compound & system & method & remark & transition level below conduction band (0/-2) [eV] \\
\hline
interstitial O in amorphous InGaZnO4 & at a site where it rests at charge 0 as a peroxide ion, with O bonded to Ga at 1.91 Å, In at 2.63 Å, and O bonded to In at 2.17 Å, In at 2.24 Å & DFT-r2SCAN & a learned potential made the glass; not checked against measurements, and a related check on crystals missed; the RPA puts such levels lower in energy; one site in one model; includes a lasting rearrangement of the glass & 0.79 \\